Calculated properties

Compound & System & Method & Remark & Core-level O 1s binding energy (from the vacuum level of the adsorbate-free surface, calibrated to one measured line) [eV] & Core-level O 1s binding-energy shift (relative to the substrate's own line) [eV] & Initial-state part of the O 1s shift (relative to the substrate's own line) [eV] & Final-state (screening) part of the O 1s shift (relative to the substrate's own line) [eV] \\
\hline
clean (001)-oriented monoclinic HfO$_{2}$ surface & surface O atom (bonded to 2 Hf, and to Ga of the adsorbate; 0.3 Å below the adsorbate-free surface's top heavy atom) beside intact adsorbed GaMe3, adsorbate coverage of 0.95 per nm² & r2SCAN ΔSCF on r2SCAN+rVV10 geometries & its lab check passed, but had no case like this; the surface is metastable, as it has a lower form & 535.55 & -0.50 & -0.43 & -0.07 \\